Computed values

When Cr4AlGa (space group P4/nmm) (2 + 2 superlattice) is calculated with AM05, the density of electronic states g(E) within roughly 0.4 eV on either side of the Fermi level is 0.780 states/eV per atom.

We ran BLYP on cubic RhIn₂ intermetallic (space group Fm3̄m) (remark: doubtful: it includes the strain energy of another functional's geometry) and found that its E_f is -0.2 eV per atom.

When tetragonal Zr₂Cu₂SnSiP₂ (space group P4̄m2) is calculated with GGA-PBEsol, the density of electronic states g(E) within roughly 0.4 eV on either side of the Fermi level is 0.202 states/eV per atom.

When orthorhombic W₂CoIr intermetallic (space group Pmma) (1 + 1 superlattice) is calculated with PET-OMat-S (machine-learned potential), the Hill shear modulus is 115.5 GPa, the Hill-averaged Young's modulus is 305.5 GPa, the Poisson's ratio νH in the Hill approximation is 0.323, the longitudinal acoustic velocity (polycrystalline average) is 4.951 km s⁻¹, the polycrystalline transverse sound velocity is 2.530 km s⁻¹ and the ΘD (elastic) is 348.1 K.